BaCuAu (space group #187)
functional: r2SCAN
computed E_gap with SO coupling: 0.00 eV

Pd₃Te₄ (space group #12)
functional: HSE06
computed E_gap with SO coupling: 0.00 eV
experiment: Pd1.5Te2 (alloy): band gap 0 eV (a metal, no gap)

LaAgAuSn (space group #216)
functional: r2SCAN
computed E_gap with SO coupling: 0.00 eV

Ba₂AgTe₄ (space group #115)
functional: r2SCAN+rVV10
computed E_gap with SO coupling: 0.00 eV

Mg₃Sn₄ (space group #166)
functional: r2SCAN
computed E_gap with SO coupling: 0.00 eV

Sc₃Co₈Sn (space group #156)
functional: r2SCAN
computed E_gap with SO coupling: 0.00 eV

Sc₃CoRu₂Sn₃ (space group #189)
functional: r2SCAN
computed E_gap with SO coupling: 0.00 eV

CaTa₂Rh₃ (space group #123)
functional: r2SCAN
computed E_gap with SO coupling: 0.00 eV

Pd₂Bi (space group #139)
functional: r2SCAN
computed E_gap with SO coupling: 0.00 eV
experiment: Pd2Bi (phase not stated): band gap 0 eV (a metal, no gap)

Y₈Sb₃Te₄S (space group #166)
functional: r2SCAN+rVV10
computed E_gap with SO coupling: 0.00 eV

V₂AuC (space group #194)
functional: r2SCAN
computed E_gap with SO coupling: 0.00 eV

Zr₂IrZn (space group #11)
functional: r2SCAN
computed E_gap with SO coupling: 0.00 eV